At the DFT (r2SCAN) level, CuCr2Te4 (space group Fd-3m) shows a mean interband contribution to Im ε between 800 and 2500 nm of 14.2, a spectrally averaged (700–1350 nm) volume-normalised absorption of a small nanosphere in water of 8.4 μm² per μm³ and a spectrally averaged (400–700 nm) volume-normalised absorption of a small nanosphere in water of 13.3 μm² per μm³.
At the DFT (r2SCAN) level, Ti3Si (space group P42/n) shows a mean interband contribution to Im ε between 800 and 2500 nm of 40.1, a spectrally averaged (700–1350 nm) volume-normalised absorption of a small nanosphere in water of 4.8 μm² per μm³ and a spectrally averaged (400–700 nm) volume-normalised absorption of a small nanosphere in water of 15.1 μm² per μm³.